r2SCAN-D4//ωB97X-D3(BJ) run on gas-phase electron-impact dissociative ionization e + IrCl(NH2) → Ir(NH2)⁺ + Cl + 2e (remark: not checked against measurements; a ground state's spin is unsure) finished: thermodynamic threshold energy at 0 K = 12.16 eV